DFT results

[r2SCAN+D3(BJ)] antiferrodistortive strontium titanium oxide, +2% axial strain in the [100] direction: average high-frequency dielectric constant = 5.662, orientationally averaged refractive index in the long-wavelength limit = 2.380; vs experiment: unstrained SrTiO3 (Pm-3m): electronic permittivity = 6.2 (from n squared), refractive index = 2.417 (at 580 nm)
[GGA-PBEsol] lithium fluorosilicate [P-31m], in the Li2TiF6 lattice: average high-frequency dielectric constant = 2.021, orientationally averaged refractive index in the long-wavelength limit = 1.422, refractive index difference ne − no = 0.006